Simulation summary

crystal & symmetry & system & theory & lowest zone-centre optic mode frequency (negative when imaginary) [cm⁻¹] \\
\hline
BaFe2C2 & I4/mmm & -3% biaxial strain in the (001) plane & r2SCAN & 92.43 \\